Calculated properties

[PET-OMat-S (machine-learned potential)] trigonal Ni₃AuSn₂ (P3̄m1): cell volume per atom = 15 Å3/atom
[HISS] hexagonal Nb₂AuC (P6₃/mmc): cell volume per atom = 15 Å3/atom